r2SCAN+rVV10 run on Si dangling-bond trap with three C back-bonds near the nitridated SiO2/4H-SiC interface on the polar faces, 0.7 Å into the 4H-SiC from interface 1, the Si face, (0001), of 4H-SiC against nitrided SiO2, total charge 0, reaction: Si• + H2S → Si-SH + H (remark: one path at one site in one model; the bonds that change differ from those named; the end was held apart, and is no minimum; not checked against measurements) finished: energy of the final state relative to the neutral dangling bond alone and H2S in the gas = 0.41 eV
LC-ωPBE run on SiO2 on Si0.75Ge0.25(110) strained to Si, Si dangling bond (backed by three Si, a centre of the Pb family) near the interface, 0.9 Å into the Si0.75Ge0.25 from interface 1, total charge 0, reaction: Si• + H2S → Si-SH + H (remark: one path at one site in one model; the bonds that change differ from those named; the released atom ends up bonded, not free; the products have a lower arrangement; not checked against measurements) finished: energy of the final state relative to the neutral dangling bond alone and H2S in the gas = 0.64 eV